According to r²SCAN on HSE06 geometries, C substituting for O neighboring Ta substituting for Hf in monoclinic hafnium(IV) oxide (charge +2, spin 1/2, on the O site with 3 Hf at a mean 2.08 Å, about C1 symmetry, nucleus: Hf with 7 O at 2.03 to 2.24 Å, 3.11 Å from the atom with the most spin) (remark: hardly checked against measurements for such a metal; the isotropic part lacks core polarization) has an isotropic hyperfine coupling constant of ¹⁷⁷Hf of 27.7 MHz and a ¹⁷⁷Hf dipolar HFC A_dip (A∥ = A_iso + 2A_dip) of 1.81 MHz.

At the hybrid DFT (HSE06) level, Hf substituting for Al neighboring Zr substituting for Al in wurtzite aluminium nitride (P6_3mc, No. 186) (charge +1, spin 1/2, about C1 symmetry, nucleus: Hf with 4 N at 2.03 to 2.08 Å, part of the defect, 3.05 Å from the atom with the most spin) (remark: hardly checked against measurements for such a metal; the isotropic part lacks core polarization) shows an isotropic hyperfine coupling constant of ¹⁷⁷Hf of 35.3 MHz and a ¹⁷⁷Hf dipolar HFC A_dip (A∥ = A_iso + 2A_dip) of 23.4 MHz.

At the r²SCAN on HSE06 geometries level, La on Zr's site next to W on Hf's site in HfZrO4 (Pc) (polar orthorhombic phase, Hf and Zr in alternate (001) planes, charge -3, spin 1, about C1 symmetry, nucleus: Hf with 7 O at 2.06 to 2.24 Å, 3.34 Å from the atom with the most spin) (remark: hardly checked against measurements for such a metal; the isotropic part lacks core polarization) shows an isotropic hyperfine coupling constant of ¹⁷⁷Hf of -2.92 MHz and a ¹⁷⁷Hf dipolar HFC A_dip (A∥ = A_iso + 2A_dip) of 0.63 MHz.

According to DD-PBE0 on HSE06 geometries, N substituting for O neighboring a Si-on-Hf antisite defect in zircon-type hafnium(IV) silicate (charge 0, spin 1/2, about Cs symmetry, nucleus: Hf with 7 O at 2.11 to 2.25 Å and 1 N at 2.41 Å, 2.41 Å from the atom with the most spin) (remark: the isotropic part lacks core polarization) has an isotropic hyperfine coupling constant of ¹⁷⁷Hf of -13.3 MHz and a ¹⁷⁷Hf dipolar HFC A_dip (A∥ = A_iso + 2A_dip) of -0.68 MHz.